Computed values

## BaSrSb2O4Cl2 (Amm2)
r2SCAN meta-GGA results
mean atomic volume: 20.0 Å3/atom

## tetragonal AlNO$_{4}$ (I-4)
DFT (PBEsol) results
bulk modulus B$_{0}$: 51 GPa

## monoclinic S$_{2}$Se$_{4}$Sn$_{2}$Ti (C2/m)
HSE06+D3(BJ) results
theoretical smallest direct gap: 0.901 eV

## orthorhombic AlInTe$_{2}$ (Pnma)
HSE12 results
theoretical bandgap energy: 0.26 eV

## trigonal NbS$_{2}$Se$_{4}$Sn$_{2}$ (P3m1)
rVV10 results
electronic DOS in a window of about ±0.2 eV centered on the Fermi energy: 0.314 states/eV per atom

## trigonal Al$_{2}$Ca$_{2}$Se$_{5}$ (P-3m1), +0.5% (0001) biaxial strain
rVV10 results
E$_{strain}$: 0.371 meV atom⁻¹
half-trace of the in-plane stress tensor (compression negative): 0.442 GPa

## Fr2Cs6Te3Se (Fmm2)
DFT (PBEsol) results
ΔE$_{f}$: -1.02 eV/atom

## rhombohedral BiCo$_{2}$GaO$_{6}$ (R3)
HSE06 hybrid DFT results
remark: not the ground state
electronic DOS in a window of about ±0.2 eV centered on the Fermi energy: 0.098 states/eV per atom
near-E$_{F}$ spin polarization: 92.99 %
largest local magnetic moment (spin contribution): 2.678 μ_B

## trigonal AgCu$_{3}$Pt$_{2}$ (P3m1)
r²SCAN-L results
mean atomic volume: 14.2 Å3/atom

## tetragonal BaBi$_{2}$InLi (I-4m2)
mTASK results
electronic DOS in a window of about ±0.2 eV centered on the Fermi energy: 0.006 states/eV per atom

## Sr2RuHgO6 (C2/m), on the lattice of Sr2RuZnO6
r2SCAN meta-GGA results
lowest zone-center optical phonon frequency (negative if imaginary): -101.5 cm⁻¹

## ZnHfF6 (Fm-3m)
DFT (PBEsol) results
m$_{e}$*: 0.58 m_e

## RbCaAuS2 (Cmme)
vdW-DF-C09 results
remark: doubtful: it relaxed to a cell whose proportions differ from the given one's by over 8%
direction-averaged hole mass m$_{h}$ (harmonic mean): 1.111 m_e

## tetragonal Au$_{2}$CdGeTe$_{4}$ (I-42m), same cell size and shape as Au$_{2}$CdSiTe$_{4}$
HSE06 hybrid DFT results
electronic DOS in a window of about ±0.2 eV centered on the Fermi energy: 0.014 states/eV per atom

## tetragonal In$_{4}$P$_{3}$Sb (I-42m)
GFN1-xTB (tight binding) results
elastic stiffness constant C$_{44}$: 23.00 GPa
Poisson's ratio (Hill): 0.367
Vickers hardness (empirical model): 2.772 GPa
polycrystalline P-wave velocity: 4.195 km s⁻¹
transverse wave speed c$_{T}$ in a polycrystalline solid: 1.921 km s⁻¹
θ$_{D}$ from elastic constants: 212.0 K

## InAl2NP2 (I-4m2)
B3LYP results
theoretical bandgap energy: 1.55 eV

## TiTaNbMo3 (Cmm2)
HSE06 hybrid DFT results
theoretical bandgap energy: 0.00 eV

## tetragonal AuGaSe$_{4}$Si (I-4)
r2SCAN meta-GGA results
lowest zone-center optical phonon frequency (negative if imaginary): 23.32 cm⁻¹
average ε$_{∞}$: 7.904
n$_{avg}$ (long-wavelength limit, mean over directions): 2.812

## monoclinic AuLaO$_{2}$S (P2$_{1}$), -2.4% (001) biaxial strain
r2SCAN meta-GGA results
mean atomic volume: 19.7 Å3/atom

## orthorhombic FeGaInMn (Pmmm), -3% (010) biaxial strain
HSE06 hybrid DFT results
lowest zone-center optical phonon frequency (negative if imaginary): 93.85 cm⁻¹

## rhombohedral Ba$_{2}$CuZn (R3m), P = 3 GPa
rev-vdW-DF2 results
electronic DOS in a window of about ±0.2 eV centered on the Fermi energy: 0.873 states/eV per atom
average band velocity magnitude at E$_{F}$: 3.690 10⁵ m/s

## trigonal Al$_{2}$GaN$_{6}$Sc$_{3}$ (P-3m1)
r2SCAN meta-GGA results
ΔE$_{f}$: -1.54 eV/atom

## anatase-type O$_{2}$Sn (I4$_{1}$/amd)
DFT-LDA results
remark: doubtful: it includes the strain energy of another functional's geometry
relative energy vs. the Pnma polymorph: -50.73 meV atom⁻¹

## cubic BiCuPb (F-43m), P = 3 GPa
HISS results
mean atomic volume: 24.6 Å3/atom